{"compound": "tetragonal Ba₄Sb₂O (001) covered by δ-Ni₂Si (001)", "method": "r2SCAN+rVV10", "remark": "this method failed a lab check: work of separation", "work per unit area to separate the interface into two free surfaces [J/m²]": 1.26}
{"compound": "monoclinic Cu₂GeSe₃ (010) covered by cubic TaN (100)", "method": "r2SCAN+rVV10", "remark": "this method failed a lab check: work of separation", "work per unit area to separate the interface into two free surfaces [J/m²]": 1.52}
{"compound": "ferroelectric orthorhombic HfO₂ (210) covered by rhombohedral LiCoO₂ (0001)", "method": "r2SCAN+rVV10", "work per unit area to separate the interface into two free surfaces [J/m²]": 1.82, "minimum interfacial distance [angstrom]": 1.74, "interface dipole barrier [eV]": -2.58}
{"compound": "rhombohedral RbTmO₂ (0001) covered by cubic YSe (100)", "method": "r2SCAN+rVV10", "remark": "this method failed a lab check: work of separation", "work per unit area to separate the interface into two free surfaces [J/m²]": 0.212}